α-cristobalite SiO2(101) slab bearing 4.9 single silanols (≡Si-OH) per square nanometer of surface, band of the skeletal bend at N bonded to two C and Hf (mixed with the Hf-N stretch of N bonded to two C and Hf; rock of CH3 bonded to N; one mode per cell) at the reacting site before the step O-Hf(C5H5)(NMe2)2* → O-HfH(C5H5)(NMe2)* + MeN=CH2 (earlier: HfCp(NMe2)3 binds at O-H and loses NMe2 as HNMe2), computational cell 1.6 nm² in area | rev-vdW-DF2 (remark: not checked against measurements) | surface-normal component of the infrared intensity per cell 0.2 km/mol
HfO2(001) (monoclinic, hydroxylated, 7.6 bridging OH/nm²), band of the bend of OH bonded to two Hf (the 2nd highest in wavenumber of 3 such; one mode per cell) at the reacting site before the step O-H* + SiMe3(NMe2) → O-SiMe3* + HNMe2, computational cell 1.1 nm² in area | PBEsol (remark: not checked against measurements; rough, from few k-points) | in-plane IR intensity per cell (x + y) 480 km/mol
hydroxylated (0001) surface of α-Al2O3 at a bridging OH coverage of 15.3 nm⁻², band of the O-H stretch of OH bonded to two Al (the lower in wavenumber of 2 such; 4 modes per cell) at the reacting site before the step O-H* + MoOCl4 → O-MoOCl3* + HCl, computational cell 1.4 nm² in area | r2SCAN+rVV10 (remark: not checked against measurements) | surface-normal component of the infrared intensity per cell 32 km/mol
otherwise H-covered Si(001)-2×1, band of the antisymmetric Ge-H stretch of GeH3 bonded to Ge (4 modes per cell) at the reacting site after the step Ge2H6(g) → GeH3* + GeH3* (at the two atoms of one dimer (bare Ge and bare Ge)), 2.4 nm² cell | PBEsol (remark: not checked against measurements; the product may have lower forms) | surface-normal component of the infrared intensity per cell 17 km/mol
hydroxylated bixbyite In2O3(111), with 3.4 bridging OH per nm², band of the rock of CH3 bonded to Si (the highest in wavenumber of 3 such; 3 modes per cell) at the reacting site after the step O-H* + SiMe3(NMe2) → O-SiMe3* + HNMe2, 1.8 nm² cell | PBEsol (remark: not checked against measurements; the product may have lower forms; rough, from few k-points) | in-plane IR intensity per cell (x + y) 250 km/mol
β-Si3N4(0001) with 6.0 NH2 and 6.0 NH per nm², band of the symmetric N-H stretch of weakly hydrogen-bonded NH2 bonded to Si (2 modes per cell) at the reacting site before the step N-H* + SiMe3Cl → N-SiMe3* + HCl, 1.5 nm² cell | PBEsol (remark: not checked against measurements) | surface-normal component of the infrared intensity per cell 3.8 km/mol
clean Si0.75Ge0.25(001)-2×1, band of the antisymmetric deformation of GeH3 bonded to Si (2 modes per cell) at the reacting site after the step GeH4(g) → GeH3* + H* (at the two atoms of one dimer (bare Si and bare Si)), computational cell 2.4 nm² in area | PBEsol (remark: not checked against measurements; the product may have lower forms) | surface-normal component of the infrared intensity per cell 1.5 km/mol
AlN(10-10) fully covered with Al–NH2 and N–H groups (one adsorbate per top-layer Al or N), band of the scissor of NH2 bonded to Al (3 modes per cell) at the reacting site before the step N-H* + Hf(NEtMe)4 → N-Hf(NEtMe)3* + HNEtMe, computational cell 0.9 nm² in area | PBEsol (remark: not checked against measurements) | surface-normal component of the infrared intensity per cell 48 km/mol
H-covered Ge(001)-2×1, band of the Ge-H stretch of GeH bonded to two Ge (one mode per cell) at the reacting site after the step H* + H* → H2(g) (with both atoms from the first of two neighbouring top atoms that aren't dimerised (GeH-H and GeH-H); each site atom also has an outer H), 2.6 nm² cell | PBEsol (remark: not checked against measurements; the product may have lower forms) | surface-normal component of the infrared intensity per cell 20 km/mol
GaN(0001) covered by 3/4 ML NH2 + 1/4 ML NH3 at Ga atop sites, band of the rock of NH2 bonded to Ga (mixed with the wag of NH2 bonded to Ga; the 3rd highest in wavenumber of 3 such; 2 modes per cell), computational cell 1.0 nm² in area | PBEsol (remark: not checked against measurements; the slab has an unscreened polarization field; rough, from few k-points) | in-plane IR intensity per cell (x + y) 320 km/mol
bare Ru(0001), band of the rock of CH3 bonded to Ru and Si (the 2nd highest in wavenumber of 3 such; one mode per cell) at the reacting site before the step Cl* + SiMe3* → SiMe3Cl (earlier: SiMe3Cl dissociates at its bond to Cl), 1.0 nm² cell | r2SCAN+rVV10 (remark: not checked against measurements) | surface-normal component of the infrared intensity per cell 0.1 km/mol